Calculated properties

| Formula | Space group | System | Method | Average DOS within approximately ±0.4 eV of the Fermi level [states/eV per atom] | Spin polarization near the Fermi level [%] | Total spin moment per cell [μB] | Maximum atom-resolved spin moment [μB] |
|---|---|---|---|---|---|---|---|
| monoclinic Fe2CoGaC | P2/m, No. 10 | nitrogen-for-carbon substitution, on 1 of 6 sublattice sites | r2SCAN | 0.560 | -45.42 | 32.39 | 2.229 |